Calculated properties

kesterite-type Cu2S4SnZn, -1% axial strain in the [001] direction by GGA-PBEsol -> strain energy 0.332 meV/atom, longitudinal stress in uniaxial tension (+) or compression (−) -0.514 GPa
Ba4Nb2O9 [P6_3/m], ε_biax = +2.4% in the (0001) plane by PET-MAD-S 1.6 (machine-learned potential) -> strain energy 8.833 meV/atom, average in-plane stress (σ_xx + σ_yy)/2 (tensile > 0) 3.282 GPa